Calculated properties

compound & symmetry & theory & result \\
\hline
P2 S7 Sm1 Tl2 & C2/c & r2SCAN+rVV10 & band centre from the valence band top (filled shells, S 3p) -2.26 eV \\
Cr1 P1 S3 Se1 & C2/m & r2SCAN+rVV10 & band centre from the valence band top (filled shells, S 3p) -2.81 eV \\
La3AgGeS7 & P63 & r2SCAN & band centre from the valence band top (filled shells, Ge 4s) -9.90 eV; electrons per atom (filled shells, Ge 4p) 2.2; electrons per atom (filled shells, S 3p) 4.7; band centre from the valence band top (filled shells, S 3p) -2.08 eV \\
Al1 Cr4 Cu1 Te8 & F-43m & r2SCAN+rVV10 & band centre from the valence band top (filled shells, Te 5s) -11.54 eV; electrons per atom (filled shells, Te 5p) 4.5; band centre from the valence band top (filled shells, Te 5p) -3.13 eV \\
BaSr2PbS4 & Imma & r2SCAN+rVV10 & band centre from the valence band top (filled shells, S 3p) -1.30 eV \\
Cs2PaI2Br4 & C2/m & r2SCAN+rVV10 & band centre from the valence band top (filled shells, I 5p) -2.69 eV; electrons per atom (filled shells, Br 4p) 5.4; band centre from the valence band top (filled shells, Br 4p) -3.38 eV \\
TlCu2BrCl2 & P21/m & r2SCAN+rVV10 & band centre from the valence band top (filled shells, Br 4p) -4.01 eV; electrons per atom (filled shells, Cl 3p) 5.5; band centre from the valence band top (filled shells, Cl 3p) -3.68 eV \\
Li1 Np1 Rb1 S3 & Cmcm & r2SCAN+rVV10 & band centre from the valence band top (filled shells, S 3p) -1.88 eV \\
CdInSbSe & R3m & r2SCAN+rVV10 & band centre from the valence band top (filled shells, Sb 5s) -9.15 eV; electrons per atom (filled shells, Sb 5p) 3.8; band centre from the valence band top (filled shells, Sb 5p) -2.24 eV; electrons per atom (filled shells, Se 4p) 5.0; band centre from the valence band top (filled shells, Se 4p) -3.10 eV \\
RbNpH2Br8 & P-1 & r2SCAN+rVV10 & band centre from the valence band top (filled shells, H 1s) -5.14 eV; electrons per atom (filled shells, Br 4p) 5.2; band centre from the valence band top (filled shells, Br 4p) -1.66 eV \\
Ga2 S2 Se1 & Cc & r2SCAN & band centre from the valence band top (filled shells, S 3p) -2.55 eV \\
As3 La1 Zn3 & Pnma & r2SCAN & band centre from the valence band top (filled shells, As 4s) -10.97 eV; electrons per atom (filled shells, As 4p) 4.4; band centre from the valence band top (filled shells, As 4p) -2.78 eV \\
Nd1 S4 Si1 Tl1 & P21/m & r2SCAN+rVV10 & band centre from the valence band top (filled shells, S 3p) -1.90 eV \\
AgScSeS & Cm & r2SCAN & band centre from the valence band top (filled shells, S 3p) -3.25 eV \\
ordered Sr0.5Ca1.5PbTe3 & C2/m & r2SCAN+rVV10 & band centre from the valence band top (filled shells, Te 5p) -1.51 eV \\
Br6 Rb1 Y1 Zn1 & P312 & r2SCAN+rVV10 & band centre from the valence band top (filled shells, Br 4p) -1.12 eV \\